{"formula": "one H sitting in an O vacancy of amorphous In-Mg oxide having In:Mg = 5:1", "case": "Fermi level at the conduction band minimum, against ½O2 and ½H2", "xc": "HSE06", "remark": "a learned potential made the glass; not checked against measurements; only 6 of 12 sites gave a value; some of its traps are shallow in r2SCAN, and may ionise in a larger cell", "σ of the defect formation energy E^f over all sampled sites for q = -1 [eV]": 0.81}
{"formula": "the reaction AlH2(EtCp)* → AlH(EtCp)* + H* on Al/Co-terminated CoAl(110)", "xc": "harmonic transition-state theory on rev-vdW-DF2", "remark": "this method missed its lab check on barriers; an adsorbate's ring lies on the surface, and has nearly left its metal", "base-10 logarithm of the forward reaction rate constant in s⁻¹ at 200 °C": 12.9, "base-10 logarithm of the forward reaction rate constant in s⁻¹ at 300 °C": 12.9, "base-10 logarithm of the forward reaction rate constant in s⁻¹ at 400 °C": 13.0, "300 °C reverse rate constant per site at unit coverages, log10(k/s⁻¹)": 12.5}
{"formula": "pre-reaction complex of the gas-phase protolysis BCl3 + CH3C(O)OH → BCl2OC(CH3)(O) + HCl", "case": "singlet", "xc": "ωB97X-D3(BJ)", "entropy relative to the separated reactants at 298 K and 1 bar [J/(mol K)]": -166.9, "total Hirshfeld charge of the reactant 1 fragment [e]": -0.35}
{"formula": "amorphous In-Ga-O with In:Ga = 3:1", "case": "In atom (bonded to 6 O at 2.09 to 2.32 Å), defect-free, quenched sample 7", "xc": "LAK on r²SCAN geometries", "remark": "such values missed their lab check, which had only other elements; a learned potential made the glass", "¹¹⁵In quadrupolar coupling constant C_Q [MHz]": -180}